Calculated properties

crystal  symmetry  case  functional  bond distance r_Al–As (bond with the largest elongation, shear strain 38.5%) [Å]
AlAs  F-43m  in shear on (001) along [100], other stresses relaxed  r²SCAN  2.517